Simulation summary

When Ba₂PdO₃ (Immm) is calculated with DFT-r2SCAN, the volumetric mass density is 6.78 g/cc, the energy relative to the most stable decomposition products is -59 meV per atom and the cohesive energy is 4.97 eV atom⁻¹.

We ran DFT-r2SCAN on YTe₂ (P4/nmm) and found that its work of adhesion to the (001) face of MgO calculated with the r²SCAN meta-GGA is 0.08 J/m^2.

We ran r2SCAN+rVV10 with HSE06 band edges on LaAlO₃(112̄0) (rhombohedral perovskite type) covered by Re(0001) and found that its n-type barrier height is 1.49 eV.

When Fdd2 Au2O3(100) on P21/c La2SiO5(010) is calculated with r2SCAN+rVV10, the separation work is 1.65 J/m^2, the shortest interatomic distance across the interface is 1.95 Å and the interface dipole barrier is 1.02 eV.

We ran DFT-r2SCAN on selenium in aluminum at 600 K and found that its Gibbs energy of GB segregation is -0.798 eV, its segregation energy at the most favorable site is -1.22 eV and its volume increase per atom of solute in solid solution is 5.96 Å³.

When Cu₂ZnSiS₄(010) [Pmn2₁]/Cu₂HgSiTe₄(103) [I4̄2m] is calculated with r2SCAN+rVV10 with HSE06 band edges, the valence band offset ΔE_v (positive if lower in Cu₂HgSiTe₄) is -0.906 eV and the conduction band offset ΔE_c (positive if lower in Cu₂HgSiTe₄) is 1.10 eV.

When the junction between Al₀.₇₅Ga₀.₂₅As₀.₁₈₇₅P₀.₅₆₂₅Sb₀.₂₅ and Ge, coherently strained to (110)-oriented Cd₀.₆₂₅Mg₀.₃₇₅S is calculated with HSE06+SOC (remark: this method failed a lab check: barrier for electrons), the conduction band offset ΔE_c (positive if lower in Al₀.₇₅Ga₀.₂₅As₀.₁₈₇₅P₀.₅₆₂₅Sb₀.₂₅) is -0.359 eV.

We ran r2SCAN+rVV10 with HSE06 band edges on ZnAl₂O₄(110) [Fd3̄m]/NaI(110) [Fm3̄m] and found that its valence band offset ΔE_v (positive if lower in NaI) is -1.23 eV and its conduction band offset ΔE_c (positive if lower in NaI) is 0.337 eV.